DFT results

Calculations on Co₄Al₃Si₄ in No. 217 with MS2 yield a N(E) within ~0.4 eV of EF of 0.377 states/eV per atom.

Calculations on AgAlS2 in Pna21 (at 4 GPa) with PBEsol yield a static dielectric constant κ of 8.2.

With PBEsol, we obtain for Zr₂MoSe₃Te₃ in No. 8 (remark: not the ground state) a magnetic moment of 0.17 Bohr magnetons per atom.

With optB88-vdW, we obtain for HfSnS₄ in No. 160 (remark: doubtful: the gap is so narrow that the bands may be inverted) a hole effective mass (harmonic mean over directions) of 0.497 m0.